DFT results

compound  symmetry  system  expt.  method  remark  work function Φ [eV]
LaAuInGa2  Imm2  (100) surface, 4.3 Å film  -  N12  -  3.89
HfIrCoAl(110) surface  F-43m, No. 216  t_film = 8.7 Å  -  HISS  doubtful  4.28
NiYb(010) surface  Pnma, No. 62  t_film = 11.7 Å  -  DFT-PBEsol  -  3.26
MgPtPdAl  F-43m  (110) surface, 4.4 Å film  -  mBEEF  -  4.35
MgZrAl  -  (10-10) film, about 14 Å thick (on the ordered crystal's own axes), with In for the outermost Al  -  TASK  -  3.70
TaOsSb(110) surface  F-43m, No. 216  t_film = 6.5 Å  -  DFT (LDA)  -  4.60
AgCu2(11-20) surface  P3_112, No. 151  t_film = 8.4 Å  -  DFT-HSE06  -  4.25
Co2PdNi2(110) surface  I4/mmm, No. 139  t_film = 7.2 Å  -  DFT-r2SCAN  -  4.70
MgLaZnIn2(100) surface  I-4m2, No. 119  t_film = 9.0 Å  -  DFT-PBEsol  -  3.24
LaScAgGa  -  (110) film, about 13 Å thick  -  DFT-PBEsol  -  3.20
Ti2SnPtSe8  C2/m, No. 12  isolated sheet, 1-layer  -  rev-vdW-DF2  -  5.39
MoSi2-type OsAl2(101) surface  -  t_film = 8.9 Å  -  TASK  -  4.26
CoNi3Cu3  R3m  (11-20) surface, 6.2 Å film  -  GAM  -  4.25
Zr4N5  -  (100)-oriented slab, around 11 angstroms thick, outermost nitrogen swapped out for phosphorus  -  DFT-PBEsol  -  4.38
Sc5SiSe4  I4/m  (100) surface, 12.8 Å film  -  DFT-PBEsol  -  3.16
MgRuGa  I4mm  (110) surface, 13.5 Å film  -  MS1  -  4.19
LaIrGe2  Cmcm  (001) surface, 8.7 Å film  -  DFT-r2SCAN  -  4.01
HfNb2Ge  -  (001)-oriented slab, around 8 Å in thickness, indices relative to the ordered structure's axes, outermost Nb exchanged for Zr  -  DFT-PBEsol  -  3.98
V8Ir(100) surface  I4/mmm, No. 139  t_film = 8.9 Å  -  DFT-r2SCAN  -  3.99
Ca3YZr2N6  C2/m  (010) surface, 5.0 Å film  -  HISS  -  4.14
LaC8  P6/mmm  (10-10) surface, 8.6 Å film  -  DFT-HSE06  -  1.54
Nb6WPd(100) surface  I4/mmm, No. 139  t_film = 11.4 Å  -  HSE12  -  4.35
HfTiInN(10-10) surface  P-3m1, No. 164  t_film = 8.2 Å  -  optB88-vdW  -  3.89
CaMg2Y3(110) surface  P4/mmm, No. 123  t_film = 7.9 Å  -  SG4  -  3.20
HfTi2Al4  I4/mmm  (101) surface, 12.4 Å film  -  DFT-PBEsol  -  4.46
ScPd2Ga  Fm-3m  (110) surface, 15.6 Å film  -  DFT-PBEsol  -  4.06
ordered InP0.6As0.4(11-20) surface  R-3m, No. 166  t_film = 7.8 Å  -  DFT-PBEsol  -  4.77
Ta3Mo4(0001) surface  R-3m, No. 166  t_film = 13.0 Å  -  N12  -  3.62
SrLaPt2As2(11-20) surface  P-3m1, No. 164  t_film = 4.3 Å  -  DFT-r2SCAN  -  3.56
BaSrCa2Sb2O  I4mm  (100) surface, 12.0 Å film  -  DFT-r2SCAN  -  2.99
β-Cr2N  P-31m  (10-10) surface, 12.3 Å film  Cr2N (P-31m): work function 3.45 eV (film, 298 K, ion-plasma coating on steel, glow-discharge cleaned, contact potential difference)  DFT (LDA)  -  4.22
V8AlGe2  C2/m  (001) surface, 16.8 Å film  -  DFT-PBEsol  -  3.74